{"compound": "LiSi8", "space_group": "P-6m2", "method": "r²SCAN", "magnetic moment per atom [Bohr magnetons per atom]": 0.00}
{"compound": "cubic LiAuSb", "space_group": "F-43m, no. 216", "method": "GGA-PBEsol", "ΔHf [eV per atom]": -0.47}
{"compound": "tetragonal PdPtBe", "space_group": "P4/mmm, no. 123", "method": "r²SCAN", "calculated density [g/cm^3]": 13.69, "E_hull (compound itself excluded from the hull) [meV atom⁻¹]": 8, "cohesive energy per atom [eV per atom]": 5.07, "D(EF) [per eV per atom]": 0.36}
{"compound": "monoclinic calcium pyroborate", "space_group": "P2_1/c, no. 14", "method": "r²SCAN", "magnetic moment per atom [Bohr magnetons per atom]": 0.00}